When a V_Sn^{×} center in zincblende SnC (periodic cell with 32 atoms) is calculated with PW91 (remark: doubtful: the moment doesn't fit the electron count, so bands are partly filled on this k-mesh), the total spin magnetic moment of the cell is 2.956 Bohr magnetons and the largest local magnetic moment (spin contribution) is 0.218 Bohr magnetons.

When a V_Zr^{×} center in a sheet of ZrHfO3Te (periodic cell with 24 atoms) is calculated with WC (remark: doubtful), the total spin magnetic moment of the cell is 0.444 Bohr magnetons and the largest local magnetic moment (spin contribution) is 0.052 Bohr magnetons.

We ran GGA-PBEsol on a V_Ga^{×} center in AlGaMgO4 (Imma) (periodic cell with 28 atoms) and found that its total spin magnetic moment of the cell is 3 Bohr magnetons and its largest local magnetic moment (spin contribution) is 0.368 Bohr magnetons.

When a N_O center in α-quartz SiO2 (site fraction 1/18) is calculated with PBE+D3(BJ), the total spin magnetic moment of the cell is 1 Bohr magnetons and the largest local magnetic moment (spin contribution) is 0.519 Bohr magnetons.